Computed values

Formula  Case  Method  Remark  Dopant site energy relative to the mid-film position (negative = more stable) [eV per Al]
freestanding ZrO2 membrane with (001) faces and 6 cation layers, derived from the antipolar orthorhombic Pbca polymorph  indices based on a 10.1 × 5.3 × 5.1 Å cell, adsorbate-free, 1 Al on the Zr sublattice with 1 H interstitials per 53 Å² cell, dopants in the second cation plane from the surface  LDA on r2SCAN+rVV10 geometries  the same calculation in r2SCAN+rVV10 missed its lab check; includes a lasting rearrangement of the host; includes a lasting rearrangement of the host with the dopants in the middle; includes a rearrangement of a face with the dopants in the middle  -1.020
a free-standing (-111) film of 6 cation layers cut from monoclinic (P21/c) HfO2  with 2 H2O taken up on each face, doped with 2 Al for Hf and 1 O vacancy per 44 Å² cell, dopants in the outermost cation layer  LDA on r2SCAN+rVV10 geometries  the same calculation in r2SCAN+rVV10 missed its lab check; includes a lasting rearrangement of the host  -1.120